{"compound": "Pb4Cd2SnTe7", "space_group": "Cm", "system": "Sb substituting for Pb (site 2 of 4), 1 in 12", "method": "HSE06 hybrid DFT", "substitution energy [eV]": 1.29}
{"compound": "titanite-type CaGe2O5", "space_group": "C2/c, #15", "system": "potassium on the calcium site (K_{Ca}), 1 out of 4", "method": "DFT (PBEsol)", "substitution energy [eV]": 5.31}
{"compound": "trigonal LiNbO3", "system": "hydrogen on the lithium site (H_{Li}), 1 out of 14", "method": "DFT (PBEsol)", "remark": "doubtful: the cell isn't fully relaxed", "substitution energy [eV]": 2.25}
{"compound": "YFe2Ga2C", "space_group": "P4/mmm", "system": "Zr substituting for Y, 1 in 4", "method": "DFT (PBEsol)", "substitution energy [eV]": 0.52}
{"compound": "WC-type NbN", "space_group": "P-6m2, #187", "system": "palladium on the niobium site (Pd_{Nb}), 1 out of 18", "method": "HSE06 hybrid DFT", "substitution energy [eV]": 4.50}
{"compound": "HfTiMoSi6", "space_group": "P2, #3", "system": "silver on the titanium site (Ag_{Ti}), 1 out of 4", "method": "HSE06 hybrid DFT", "substitution energy [eV]": 4.16}
{"compound": "Hg4Zn2Se3Te3", "space_group": "P3m1, #156", "system": "cadmium on the zinc site (Cd_{Zn}) (next to 4 Se), 1 out of 6", "method": "DFT (PBEsol)", "substitution energy [eV]": -0.14}
{"compound": "CdZn3S2Te2", "space_group": "P3m1, #156", "system": "antimony on the tellurium site (Sb_{Te}) (site 1 of 2), 1 out of 8", "method": "DFT (PBEsol)", "substitution energy [eV]": 1.27}
{"compound": "Mn2Rh3Sb", "space_group": "P-3m1, #164", "system": "copper on the manganese site (Cu_{Mn}), 1 out of 12", "method": "rMS-RPBEl", "remark": "doubtful: it includes the strain energy of another functional's geometry", "substitution energy [eV]": 0.62}
{"compound": "RuNiCu2Al4", "space_group": "Amm2", "system": "Si substituting for Al (site 1 of 2), 1 in 16", "method": "optB88-vdW", "remark": "doubtful: it includes the strain energy of another functional's geometry", "substitution energy [eV]": 0.94}
{"compound": "SrAg2GaSn", "space_group": "I4mm, #107", "system": "indium on the silver site (In_{Ag}), 1 out of 10", "method": "BEEF-vdW", "remark": "doubtful: it includes the strain energy of another functional's geometry", "substitution energy [eV]": -0.13}
{"compound": "LiHAlPO5", "space_group": "P-1", "system": "Si substituting for Al (site 1 of 2), 1 in 4", "method": "HSE06 hybrid DFT", "substitution energy [eV]": 5.99}
{"compound": "6H-perovskite Ba3CaRu2O9", "system": "tellurium on the ruthenium site (Te_{Ru}), 1 out of 4", "method": "HSE06 hybrid DFT", "remark": "not the ground state", "substitution energy [eV]": -1.66}
{"compound": "NaBaTa2O6", "space_group": "C2/m", "system": "N substituting for O (site 2 of 2), 1 in 18", "method": "DFT (PBEsol)", "substitution energy [eV]": 2.78}
{"compound": "AgAlO2", "space_group": "P6_3/mmc, #194", "system": "chromium on the silver site (Cr_{Ag}), 1 out of 8", "method": "DFT-LDA", "remark": "doubtful: it includes the strain energy of another functional's geometry", "substitution energy [eV]": 2.63}
{"compound": "ordered HgSe0.2Te0.8", "space_group": "Cm, #8", "system": "silver on the mercury site (Ag_{Hg}) (site 5 of 5), 1 out of 15", "method": "r2SCAN meta-GGA", "substitution energy [eV]": 0.45}
{"compound": "Ga4P3As", "space_group": "P2221", "system": "Te substituting for As, 1 in 4", "method": "DFT-LDA", "remark": "doubtful: it includes the strain energy of another functional's geometry", "substitution energy [eV]": 1.10}
{"compound": "BiO2", "space_group": "P-1, #2", "system": "ruthenium on the bismuth site (Ru_{Bi}) (6-fold site), 1 out of 12", "method": "PET-OMat-S (machine-learned potential)", "substitution energy [eV]": -0.13}
{"compound": "Hg7ZnTe8", "space_group": "Amm2", "system": "Au substituting for Hg (site 2 of 4), 1 in 14", "method": "r2SCAN+SOC", "remark": "doubtful: it includes the strain energy of another functional's geometry", "substitution energy [eV]": 0.60}
{"compound": "antiperovskite Ti3InN", "system": "yttrium on the indium site (Y_{In}), 1 out of 8", "method": "HSE06 hybrid DFT", "remark": "doubtful: it includes the strain energy of another functional's geometry", "substitution energy [eV]": 1.99}
{"compound": "TaPd", "space_group": "P4/nmm, #129", "system": "manganese on the tantalum site (Mn_{Ta}), 1 out of 16", "method": "DFT (PBEsol)", "substitution energy [eV]": 0.96}
{"compound": "Nb3V8Al", "space_group": "P3m1, #156", "system": "titanium on the vanadium site (Ti_{V}) (site 2 of 4), 1 out of 24", "method": "r2SCAN+SOC", "remark": "doubtful: it includes the strain energy of another functional's geometry", "substitution energy [eV]": 0.37}
{"compound": "Ba2RuIrGa6", "space_group": "Fm-3m, #225", "system": "nickel on the ruthenium site (Ni_{Ru}), 1 out of 4", "method": "HSE06 hybrid DFT", "remark": "doubtful", "substitution energy [eV]": 0.85}
{"compound": "Ti2PtPdGa2", "space_group": "P-6m2, #187", "system": "lead on the gallium site (Pb_{Ga}) (next to 3 Pd, 2 Pt and 6 Ti), 1 out of 12", "method": "AM05", "remark": "doubtful: it includes the strain energy of another functional's geometry", "substitution energy [eV]": 1.64}